rev-vdW-DF2//r2SCAN+rVV10 run on MgF2 bulk (space group P42/mnm), etch reaction MgF2(s) + Hdmae(g) → MgF(dmae)(g) + HF(g) (dmae = 2-dimethylaminoethoxide) (remark: only r2SCAN+rVV10 has a lab check's verdict) finished: overall reaction energy, normalized per atom removed = 3.71 eV
HSE06 ΔSCF on r2SCAN+rVV10 geometries run on clean monoclinic HfO2(-111) surface, C atom (bonded to H and 2 C; one of 5 alike) of intact adsorbed aniline, areal coverage of 0.76 per square nanometer (remark: not checked against measurements) finished: core-level C 1s binding-energy shift relative to C bonded to H and 2 C in gaseous aniline, a mean over 5 such atoms = 0.09 eV
r2SCAN on HSE06 geometries run on 4H-SiC, substitutional Au impurity at the Si site, 4H polytype, charge 0, spin 3/2, on the hexagonal site of Si, about C3v symmetry, nucleus: Au with 4 C at 2.12 to 2.13 Å, part of the defect and with the most spin finished: Voronoi spin population of the atom = 0.606 electrons
HSE06 ΔSCF run on polar-oriented GaN with SiO2 overlayers, Ga atom (bonded to 3 N at 1.91 to 1.93 Å and 1 Cl at 2.46 Å; bonded to the added Cl; 0.8 Å into the GaN from the interface at the Ga face (0001) of GaN) at a Ga dangling bond (backed by three N) with added Cl (charge 0; 0.1 Å into the amorphous SiO2 from the interface at the Ga face (0001) of GaN) in a stack (remark: atoms' shifts narrowly missed their lab check; one small model of the interface) finished: Ga 2p binding energy shift with respect to the same atom without the defect = 1.29 eV
DFT-r2SCAN run on GaSb (space group F-43m) doped with 5.5×10²⁰ cm⁻³ Te occupying 3.12% of the Sb sublattice, regular array of uncharged dopant atoms, r2SCAN+rVV10-optimized cell of the undoped host, spin-orbit effects omitted (remark: not checked against measurements) finished: change in energy on doping of the lowest level arising from the conduction band edge splitting = -0.101 eV, lowest-sublevel spectral weight of the split conduction band minimum (CBM) = 83 %, shift of the second-lowest split CBM level upon doping = 0.084 eV, spectral weight of the second-lowest level of the split conduction band edge = 16 %
DFT-r2SCAN run on In-Ga-O in the amorphous phase (In:Ga at. ratio 1:5), Ga atom (bonded to 5 O at 1.90 to 2.00 Å), no defects, quench #5 (remark: such values missed their lab check; a learned potential made the glass) finished: ⁷¹Ga NMR quadrupolar coupling parameter C_Q = -12.9 MHz, EFG tensor asymmetry = 0.54
HSE06 on r2SCAN+rVV10 geometries run on Sn-doped tetragonal HfO2 (P42/nmc) with 6.25% of the cation sites substituted, in-plane lattice fixed to the polar phase's (001) plane at 0% biaxial strain, most stable orientation of this phase, one Hf30Sn2O64 special quasirandom structure (remark: not checked against measurements; the tetragonal cell is distorted, and is tetragonal only on average) finished: calculated E_gap (counting any defect levels) = 5.9 eV
r2SCAN ΔSCF on r2SCAN+rVV10 geometries run on bare AlN(10-10) surface, surface Al atom (bonded to 3 N, and to Cl of the adsorbate; 0.1 Å above the adsorbate-free surface's top heavy atom; one of 5 alike) beside reacted TaCl5 (split into Cl4Ta (on Al and N) and Cl (on Al)), areal coverage of 1.08 per square nanometer (remark: its lab check passed, but had no case like this; its calibration, in a metal, may not carry over; other products may be lower) finished: binding energy E_b of the aluminum 2p3/2 level with respect to the vacuum level of the surface without adsorbates (calibrated to one measured line) = 78.63 eV
DFT-PBEsol run on diffusion of the pair of substitutional S and a vacancy on Al sites along the coincidence interface of Al3Sc(111) with N-terminated TiN(111), matched at 1:4 surface cells, rotated by 0°, TiN strained by -3.4% and -3.4% (remark: the same calculation in r2SCAN missed its lab check; an idealized interface) finished: point-defect segregation energy from bulk Al3Sc (negative if exothermic) = -0.53 eV
rev-vdW-DF2//r2SCAN+rVV10 run on clean ZnS(110) in the B3 (zinc-blende) structure, etch step *ZnCl + HCl(g) → *ZnCl-Cl + H (on 1 S) (HCl splitting its H-Cl bond; once the site has reacted with 1 HCl), simulation cell with a 1.22 nm² cross-section parallel to the surface (remark: not checked against measurements; a barrierless path may exist; a higher saddle may lie on the way; the saddle covers only a later part of the step; the saddle covers only part of the step) finished: energy barrier for the back reaction = 0.06 eV
rev-vdW-DF2 run on SiHOC(CH3)(CHC(CH3)(O)) adsorbed on the Rh(100) surface (remark: some starts fell apart, so it may be short-lived) finished: intra-adsorbate Si–H bond length = 1.51 angstrom
HSE06 on r2SCAN geometries run on amorphous In-Ga-Zn-O (In:Ga:Zn = 5:1:6), In atom (neighbours O at 2.05, 2.08, 2.12, 2.18 and 2.21 Å; nearest metal In at 3.03 Å; 2.67 Å from the defect) at interstitial H (charge +1; as a hydroxyl; nearest metals In at 2.6 Å, In at 2.7 Å, In at 2.7 Å, Zn at 2.9 Å and Ga at 2.9 Å) (remark: such values missed their lab check, which had only other elements; a learned potential made the glass; includes a lasting rearrangement of the glass) finished: ¹¹⁵In nuclear quadrupole coupling constant (C_Q) = -264 MHz, EFG tensor asymmetry = 0.36
DFT-r2SCAN run on amorphous In-Ga-Zn-O (In:Ga:Zn = 3:2:1), O atom (bonded to 2 In and 2 Zn; 3.60 Å from the defect) at interstitial H (charge -1; as a hydroxyl; nearest metals Ga at 2.5 Å, In at 2.6 Å, Zn at 2.6 Å, Zn at 3.0 Å and In at 3.1 Å) (remark: such values missed their lab check; a learned potential made the glass; it may ionize in a larger cell; metals trap two of the electrons, and in HSE06 such forms are almost never as stable as charge +1; includes a lasting rearrangement of the glass) finished: oxygen-17 quadrupolar coupling C_Q = -2.67 MHz, EFG tensor asymmetry = 0.41
rev-vdW-DF2 run on O_ad on acac/Mo(110) with an acac areal density of 1.7 nm⁻², 1.75 nm² cell, acac: acetylacetonate (remark: this method missed its lab check on clean surfaces; the search may have missed a lower arrangement of the layer; the clean surface's cell may differ in width) finished: change in adsorbate binding energy from the clean surface (positive = weakened, negative = strengthened) = -0.07 eV
HSE06-D3//r2SCAN+rVV10 run on O3 adsorbed on bare InAs(110), coverage 0.64 per nm², reacted: split into O2 (on As and In) and O (on As and In), 1 O-O bond opened (remark: the same calculation in r2SCAN+rVV10 missed its lab check; other products may be lower) finished: reactive chemisorption energy, gas-phase reference (negative = exothermic) = -4.29 eV
optB86b-vdW on r2SCAN geometries run on Mo3Si (space group Pm-3n, #223), substitutional Ga impurity at the Si site, element-rich limits at μ_i = μ_i(pure element) or where a vacancy formation energy reaches zero, other compounds neglected (remark: not checked against measurements) finished: defect formation energy of dissolved Ga, Mo-rich chemical potentials, bulk Ga reference = -0.70 eV, defect formation energy of dissolved Ga, Si-rich chemical potentials, bulk Ga reference = 0.53 eV
PBE0-D3(BJ) on r2SCAN+rVV10 geometries run on La2O3 (amorphous), reaction La-O + CH3OH → La-OCH3 + H-O of one molecule with one La-O bond, one La–O bond (2.36 Å, chosen for a low saddle-point energy), La under attack 6-fold coordinated by O, leaving O 4-fold by La at 98°, 102° and 103° to the bond (remark: a learned potential made the glass; the molecule falls apart with no barrier; the attacked bond doesn't fully break) finished: calculated Γ–Γ gap of the periodic cell in the product configuration = 5.43 eV
DFT-r2SCAN run on carbon on the oxygen site near the interface of a-SiO2 on a-InGaZnO4, depth in a-InGaZnO4 = 5.4 Å, relative to interface 1 (remark: one site in one model; one charge is only metastable; the glass itself may hold the carrier; includes a wider rearrangement of the stack; an unsure charge correction; its depth differs with its charge; the same calculation in HSE06 missed its lab check) finished: thermodynamic transition level ε(+4/+2) relative to the valence band maximum of amorphous InGaZnO4 = 1.98 eV
TASK on r2SCAN geometries run on ZnTe:Cl (F-43m, [Cl] = 1.1×10²¹ cm⁻³, 6.25% of the Te sublattice), regular array of uncharged dopant atoms, r2SCAN+rVV10-optimized cell of the undoped host, spin-orbit effects omitted (remark: not checked against measurements) finished: free electrons per dopant = 1
RPBE//r2SCAN+rVV10 run on hydroxylated bixbyite In2O3(111), with 3.4 bridging OH per nm², reaction O-H* + InMe2(OiPr) → O-InMe(OiPr)* + CH4 (first ligand exchange), 1.78 nm² cell (remark: not checked against measurements) finished: energy of adsorption before reaction, with negative values for bound states = -0.58 eV, reaction energy with both reactants and products at infinite separation = -0.89 eV, reaction energy from separated reactants to adsorbed products, before desorption = -0.72 eV, energy of desorption of the gaseous product = -0.17 eV
CCSD(T)//ωB97X-D3(BJ) run on the gas-phase dissociative ionization e⁻ + HfCl2(NEtMe) → HfCl2 + NEtMe⁺ (rearranged) + 2 e⁻ (remark: not checked against measurements; spin-contaminated) finished: 0 K thermochemical threshold energy = 9.30 eV
HSE06 on r2SCAN geometries run on amorphous In-Ga-Zn-O (In:Ga:Zn = 1:1:2), Ga atom (neighbours O at 1.84, 1.85 and 1.88 Å; H at 1.52 Å; nearest metal In at 2.94 Å; 1.52 Å from the defect) at an O vacancy with one H 3.7 Å away (charge -1; as H on metal; the missing O was bonded to 2 Ga and 1 Zn; the metals nearest to the vacant site are Zn at 1.4 Å, In at 1.9 Å, Zn at 2.3 Å, Ga at 3.0 Å and Zn at 3.3 Å) (remark: such values missed their lab check; a learned potential made the glass; metals trap two of the electrons, and in HSE06 such forms are almost never as stable as charge +1) finished: ⁷¹Ga NMR quadrupolar coupling parameter C_Q = -30.0 MHz, EFG tensor asymmetry = 0.76
DFT-r2SCAN run on amorphous In-Ga-Zn-O (In:Ga:Zn = 2:1:2), Ga atom (bonded to 4 O; 3.49 Å from the defect) at an O vacancy with one H 2.3 Å away (charge -1; as H on metal; the missing O was bonded to 2 In and 1 Zn; the metals nearest to the vacant site are In at 1.6 Å, In at 1.8 Å, Zn at 2.3 Å, Zn at 2.8 Å and Zn at 3.3 Å) (remark: not checked against measurements; a learned potential made the glass; metals trap two of the electrons, and in HSE06 such forms are almost never as stable as charge +1; without the cell's charged background, about 0.2 eV higher per unit of positive charge; with the core hole its sign may differ) finished: initial-state contribution to the Ga 1s binding energy shift from the average over Ga atoms in the defect-free film = -0.06 eV, Ga 1s binding energy shift in the initial-state approximation, relative to the same atom without the defect = -0.15 eV
r2SCAN molecular dynamics run on β-Si3N4(0001) with 6.0 NH2 and 6.0 NH per nm², after 6.0 exchanges per nm² of NH2 for F, one impact of a neutral 25 eV Ar atom, incident along the normal, on a line that passes 0.14 Å from H 0.7 Å above the top and 0.53 Å from N 0.2 Å below the top, slab at 0 K, depths below the host's highest atom, negative above it (remark: the total energy wasn't well conserved; one trajectory, not a mean) finished: potential energy gain after 43.9 fs = 15.05 eV, potential energy gain after 73.1 fs = 16.27 eV, potential energy gain after 114.6 fs = 9.92 eV, potential energy gain after 144.5 fs = 8.34 eV, potential energy gain after 158.2 fs = 8.41 eV, potential energy gain after 185.9 fs = 6.38 eV